First-principles data

initially bare Cu(110), after adsorbing 2.8 Br per nm² (0.72 nm² cell) was studied in r2SCAN+rVV10 (remark: from a provisional projection), where its mean ICOHP of the intact Cu–Cu back bonds before modification, for surface Cu bonded to 1 Br of the added atoms equals -0.93 eV and its final-state average ICOHP of the unbroken back bonds to Cu of surface Cu atoms having 1 added Br neighbors equals -0.85 eV.